Simulation summary

r2SCAN meta-GGA gives fcc Ir Σ3(112)[1-10] symmetrical tilt grain boundary with Al solute (on the Ir site under the strongest compression, 1 solute/0.72 nm²) (remark: this method missed its lab check) a solute segregation energy, referenced to a substitutional site in bulk Ir (negative values favour segregation) of 0.21 eV.